When Ag3Ti5 [P4/mmm] is calculated with r²SCAN (remark: without LO-TO splitting), the maximum zone-center phonon frequency (no LO-TO splitting) is 297 cm-1.